Computed values

BSG dielectric containing four boron atoms per 15 silicon atoms (represented by Si<sub>30</sub>B<sub>8</sub>O<sub>72</sub>), one N2 molecule, at one cell's bottleneck, in a ring of 7 Si, 3 B and 10 O atoms, centred 2.42 Å from the nearest atom of the undisturbed glass, closest contact N to B 2.66 Å | r2SCAN+rVV10 (remark: the glass is a bond-switching model) | length of the hop over the barrier 7.4 Å | largest net move of an atom of the glass in the hop over the barrier 0.2 Å | barrier of that single hop from its shallower side (at coarser settings) 0.58 eV | barrier of that single hop from its deeper side (at coarser settings) 0.65 eV
TiSi<sub>2</sub>O<sub>6</sub> in non-crystalline form, one H2O molecule, at one cell's bottleneck, in a ring of 4 Ti, 5 Si and 9 O atoms, centred 1.92 Å from the nearest atom of the undisturbed glass, closest contact H to O 2.21 Å | r2SCAN+rVV10 (remark: a learned potential made the glass; a lower path may be missing) | length of the hop over the barrier 1.8 Å | largest net move of an atom of the glass in the hop over the barrier 0.8 Å | barrier of that single hop from its shallower side (at coarser settings) 0.09 eV | barrier of that single hop from its deeper side (at coarser settings) 0.52 eV
amorphous SiOₓ with x = 1.5 (modelled as Si44O66), one triplet O2 molecule, at one cell's bottleneck, in a ring of 7 Si and 5 O atoms, centred 2.14 Å from the nearest atom of the undisturbed glass, closest contact O to O 2.55 Å | r2SCAN+rVV10 (remark: the glass is a bond-switching model; the search can miss sites where the gas takes an electron or reacts) | length of the hop over the barrier 4.8 Å | largest net move of an atom of the glass in the hop over the barrier 0.1 Å | barrier of that single hop from its shallower side (at coarser settings) 0.73 eV | barrier of that single hop from its deeper side (at coarser settings) 0.75 eV
amorphous ZrSiO4, one Ne atom, at one cell's bottleneck, in a ring of 3 Zr, 2 Si and 5 O atoms, centred 1.99 Å from the nearest atom of the undisturbed glass, closest contact Ne to O 2.25 Å | r2SCAN+rVV10 (remark: a learned potential made the glass) | length of the hop over the barrier 2.5 Å | largest net move of an atom of the glass in the hop over the barrier 0.5 Å | barrier of that single hop from its shallower side (at coarser settings) 0.17 eV | barrier of that single hop from its deeper side (at coarser settings) 0.40 eV